Calculated properties

ordered Hf0.75Zr0.25O2 [P1], phosphorus on the oxygen site (P_O) (site 8 of 8), 1/16 substitution | DFT (LDA) | net spin moment of the cell 1 μB | largest spin moment on one atom 0.299 μB
ordered Mg0.5Zn0.5SiO3 [R3], vanadium on the silicon site (site 1 of 2), x_V = 12.5% | DFT-PBEsol | net spin moment of the cell 1 μB | largest spin moment on one atom 0.761 μB
Al3NO3 [R-3m], silicon on the nitrogen site (Si_N), 1/4 substitution | DFT-PBE (remark: doubtful) | net spin moment of the cell 0.120 μB | largest spin moment on one atom 0.024 μB
ordered KCl0.5Br0.5 [R-3m], selenium on the chlorine site (Se_Cl), x_Se = 25% | revPBE | net spin moment of the cell 1 μB | largest spin moment on one atom 0.652 μB
ordered Ge0.25Si0.75O2 [Cmmm], nitrogen on the oxygen site (N_O) (site 3 of 3), x_N = 12.5% | vdW-DF2 | net spin moment of the cell 1 μB | largest spin moment on one atom 0.814 μB
antimony(III) selenide, tin on the antimony site (Sn_Sb) in a sheet, 1/14 substitution | DFT-PBE (remark: doubtful) | net spin moment of the cell 0.953 μB
ordered BaZr0.5Ti0.5O3 [Fm-3m], nitrogen on the oxygen site (N_O), x_N = 16.7% | revPBE | net spin moment of the cell 1 μB | largest spin moment on one atom 0.275 μB
selenium(IV) oxide [Pmc2_1], nitrogen on the oxygen site (N_O) (site 1 of 3), 1/16 substitution | PBE+D3 | net spin moment of the cell 1 μB | largest spin moment on one atom 0.821 μB